Simulation summary

Fm-3m TiN(100) on F-43m ZrCoBi(110)
functional: r2SCAN+rVV10
remark: this method failed a lab check: work of separation
W_sep: 1.58 J/m2

rhombohedral Tl2O(0001)/rhombohedral NaErS2(0001) interface
functional: r2SCAN+rVV10
W_sep: 0.293 J/m2
shortest film–substrate distance: 3.05 Å
interface dipole Δ: 0.775 eV

P3121 GeO2(10-11) on P-3m1 BaMg2Sb2(0001), fit 2
functional: r2SCAN+rVV10
W_sep: 1.80 J/m2
shortest film–substrate distance: 1.93 Å
interface dipole Δ: 1.10 eV

cubic TiPtSn(110) on cubic Cu3VS4(110)
functional: r2SCAN+rVV10 with HSE06 band edges
valence band offset (TiPtSn relative to Cu3VS4): 0.724 eV
conduction band offset (TiPtSn relative to Cu3VS4): -0.0719 eV

I4/m Ti5Te4(100) on Pn-3m Cu2O(110)
functional: r2SCAN+rVV10 with HSE06 band edges
remark: this method failed a lab check: a barrier's change between two metals on one substrate
electron injection barrier: 0.525 eV
hole injection barrier: 1.43 eV

face-centered cubic Ac(100)/orthorhombic RuP2(101) interface
functional: r2SCAN+rVV10
shortest film–substrate distance: 2.86 Å
interface dipole Δ: -2.38 eV

hexagonal Mo2GaC(0001)/monoclinic MnPS3(001)
functional: r2SCAN+rVV10 with HSE06 band edges
remark: this method failed a lab check: a barrier's change between two metals on one substrate
electron injection barrier: 1.15 eV
hole injection barrier: 1.84 eV

2D heterostructure InSe/HfS2
functional: r2SCAN+rVV10 with HSE06 band edges
remark: this method failed a lab check: barrier for holes
valence band offset (HfS2 relative to InSe): -0.389 eV

rhombohedral Cs2O(0001) on cubic Ge(111)
functional: r2SCAN+rVV10 with HSE06 band edges
valence band offset (Cs2O relative to Ge): -0.409 eV
conduction band offset (Cs2O relative to Ge): 1.19 eV

rhombohedral CaCN2(11-20)/tetragonal Ga2Te5(101) interface
functional: r2SCAN+rVV10
W_sep: 0.512 J/m2
shortest film–substrate distance: 1.95 Å
interface dipole Δ: -1.25 eV

orthorhombic IrSi(010)/orthorhombic BaPdS2(110) interface
functional: r2SCAN+rVV10
remark: this method failed a lab check: work of separation
W_sep: 1.18 J/m2

2D heterostructure MoSTe/MoSe2
functional: HSE06 with r2SCAN's spin-orbit shift
calculated bandgap of MoSe2: 1.79 eV
calculated bandgap of MoSTe: 1.49 eV

orthorhombic CaAg(010)/rhombohedral Bi2Se3(0001) interface
functional: r2SCAN+rVV10
shortest film–substrate distance: 2.56 Å
interface dipole Δ: -2.33 eV

Pm-3m ScPd3(111) on P-3m1 Ge2Sb2Te5(0001)
functional: r2SCAN+rVV10
shortest film–substrate distance: 2.56 Å
interface dipole Δ: 0.246 eV

cubic SrPd2(111)/rhombohedral Bi2Te2Se(0001) interface
functional: r2SCAN+rVV10
remark: this method failed a lab check: work of separation
W_sep: 1.17 J/m2

3C-Ag(111)/hexagonal Pt2Ge(10-10) interface, fit 2
functional: r2SCAN+rVV10
W_sep: 2.49 J/m2
shortest film–substrate distance: 2.63 Å
work function of Ag minus that of Pt2Ge: -0.586 eV

Fm-3m ScB12(100) on Fm-3m Cu(100), fit 3
functional: r2SCAN+rVV10
W_sep: 2.81 J/m2
shortest film–substrate distance: 2.00 Å
work function of ScB12 minus that of Cu: 0.424 eV

Fm-3m Al(100) on Fm-3m RbF(100)
functional: r2SCAN+rVV10 with HSE06 band edges
remark: this method failed a lab check: a barrier's change between two metals on one substrate
electron injection barrier: 3.50 eV
hole injection barrier: 4.24 eV

InSe(0001) [P63/mmc] on tetragonal CdGeAs2(110)
functional: r2SCAN+rVV10 with HSE06 band edges
valence band offset (InSe relative to CdGeAs2): -0.586 eV
conduction band offset (InSe relative to CdGeAs2): 0.0823 eV

R-3m Bi(01-12) on P21/c Mg3P2O8(011)
functional: r2SCAN+rVV10
shortest film–substrate distance: 2.65 Å
interface dipole Δ: -0.185 eV

P63/mmc Zr(10-10) on P63/mmc InSe(0001)
functional: r2SCAN+rVV10 with HSE06 band edges
remark: this method failed a lab check: a barrier's change between two metals on one substrate
electron injection barrier: 0.756 eV
hole injection barrier: 0.366 eV

IrSi3 on amorphous HfO2
functional: r2SCAN
remark: a learned potential made the glass; this method failed a lab check: effective work function on HfO₂
effective metal work function: 3.76 eV

H-phase Ti2AlN(0001)/tetragonal BPO4(100)
functional: r2SCAN+rVV10 with HSE06 band edges
remark: this method failed a lab check: a barrier's change between two metals on one substrate
electron injection barrier: 3.51 eV
hole injection barrier: 6.13 eV

tetragonal SnF4(001) on hexagonal MoS2(0001)
functional: r2SCAN+rVV10 with HSE06 band edges
valence band offset (SnF4 relative to MoS2): -5.65 eV
conduction band offset (SnF4 relative to MoS2): -1.55 eV